Calculated properties

r²SCAN+rVV10 gives the reaction Co* + NbCl5(g) → [1 Nb in Co's place, with 3 Cl adsorbed]* + CoCl2(g) at a top Co atom (originally bonded to 5 O) on bare CoO(100) (1.42 nm² cell) (remark: not checked against measurements) a reaction energy of the conversion of -2.50 eV.
ωB97M-V//r²SCAN+rVV10 predicts that the reaction Al* + B(CH3)3(g) → [1 B in Al's place]* + Al(CH3)3(g) at a top Al atom (originally bonded to 3 O) on clean (0001) facet of α-Al₂O₃ (1.37 nm² cell) (remark: not checked against measurements) has a reaction energy of the conversion of 0.84 eV.